Calculated properties

formula & space group & system & theory & result \\
\hline
NaCl-type gallium telluride & - & under biaxial strain of +1.5% in the (001) plane & optB88-vdW & density of electronic states g(E) within roughly 0.2 eV on either side of the Fermi level 0.466 states/eV per atom; mean Fermi velocity ⟨v_F⟩ 9.824 10⁵ m/s; strain-induced change in total energy 2.602 meV per atom; half-trace of the in-plane stress tensor (compression negative) 1.174 GPa \\
Mn2GaB6 & #166 & - & r2SCAN+rVV10 & density of electronic states g(E) within roughly 0.2 eV on either side of the Fermi level 0.365 states/eV per atom; DOS spin polarization near E_F 23.83 %; largest local spin magnetic moment μ_spin 3.512 μ_B \\